{"formula": "FeCoB2", "sg": "Amm2, no. 38", "case": "Fe-site Mn (Mn_Fe), 1 in 6", "xc": "r2SCAN meta-GGA", "near-Fermi-level density of states (DOS, window half-width ≈ 0.4 eV) [states/eV per atom]": 0.536, "spin polarization near the Fermi level [%]": -21.33, "net spin magnetisation per cell [μ_B]": 8.883, "maximum site-projected spin moment [μ_B]": 2.478}
{"formula": "Ta2W3S8Se2", "sg": "P1, no. 1", "xc": "r2SCAN+D3(BJ)", "near-Fermi-level density of states (DOS, window half-width ≈ 0.4 eV) [states/eV per atom]": 0.219}
{"formula": "Cd3STe2", "sg": "P1, no. 1", "case": "Te-site As (As_Te) (site 1 of 4), 1 in 8", "xc": "r2SCAN meta-GGA", "remark": "doubtful: the k-mesh, or the interpolation on it, may be too coarse", "lattice parameter a [Å]": 4.385, "unit cell dimension b [Å]": 7.763, "cell length c [Å]": 11.81}
{"formula": "CrIr", "sg": "P4/mmm", "case": "(101) surface, 10.7 Å film", "xc": "vdW-DF", "remark": "doubtful", "work function [eV]": 4.89}
{"formula": "ordered In0.25Ga0.25Al0.5N", "sg": "I-42m, no. 121", "case": "Al-site Mg (Mg_Al), 1 in 8", "xc": "r2SCAN meta-GGA", "net spin magnetisation per cell [μ_B]": 0.940, "maximum site-projected spin moment [μ_B]": 0.133}
{"formula": "LiPd2", "sg": "Fd-3m, no. 227", "case": "neutral Pd vacancy defect (Vac_Pd), 24-atom cell", "xc": "r2SCAN meta-GGA", "average outward movement of the atoms coordinating the defect site [Å]": -0.272, "maximum atomic displacement in the host lattice [Å]": 1.332}
{"formula": "HfTi2Bi", "sg": "P21/m, no. 11", "xc": "vdW-DF", "near-Fermi-level density of states (DOS, window half-width ≈ 0.4 eV) [states/eV per atom]": 0.801}
{"formula": "ordered AlAs0.125Sb0.875", "sg": "P3m1, no. 156", "case": "Sb-site P (P_Sb) (site 2 of 7), 1 in 21", "xc": "HSE06 hybrid DFT", "remark": "doubtful: it includes the strain energy of another functional's geometry", "substitutional energy [eV]": -0.61}